Simulation summary

A freestanding 0.84 nm (100) film of PdSi [Pnma] (12 atomic layers, both faces Si-terminated and cut 0.97 Å above the next Pd layer) was studied in RPBE on rescaled r²SCAN geometries (remark: not checked against measurements), where its formation energy per atom relative to the parent bulk crystal at 0 K equals 0.289 eV per atom and its excess energy per unit nominal surface area at 0 K equals 1.28 J/m2. Within harmonic transition-state theory on RPBE//rev-vdW-DF2, the reaction H2* → 2 H* on Al/Cu-terminated θ-CuAl2(101) (remark: only an estimate, as no saddle converged) is found to have a log₁₀ of the forward rate constant k_f (s⁻¹) at 200 °C of 2.0, a log₁₀ of the forward rate constant k_f (s⁻¹) at 300 °C of 3.3, a log₁₀ of the forward rate constant k_f (s⁻¹) at 400 °C of 4.3, a log₁₀(k_−1/s⁻¹), reverse step, per site with θ = 1 for each reacting adsorbate, T = 300 °C of 3.6 and a log10 of the reactive uptake coefficient per gas-surface collision at T = 300 °C of -8.6. Sr on Zn's site in zinc-blende ZnSe [F-43m] was studied in r2SCAN meta-GGA, where its strontium Bader net charge at a total defect charge of 0 equals 1.47 e. Within r2SCAN meta-GGA, an In atom (bonded to 5 O; to 6 O without the defect; 2.43 Å from the defect) at an O vacancy (charge 0; the missing O was bonded to 2 In, 1 Ga and 1 Zn; nearest metals In at 2.3 Å, In at 2.4 Å, Zn at 2.5 Å, Ga at 3.0 Å and Zn at 3.2 Å) in In-Ga-Zn oxide (amorphous, 2:1:3 metal atomic ratio) (remark: not checked against measurements; a learned potential made the glass; with the core hole its sign may differ) is found to have an initial-state In 1s binding energy relative to the average for indium in the defect-free film of 0.17 eV and an In 1s binding energy shift without final-state effects, relative to the same atom in the absence of the defect of 0.40 eV.